{"formula": "BeAl3(110) surface", "sg": "Pm-3m", "xc": "PBEsol", "work function [eV]": 4.21}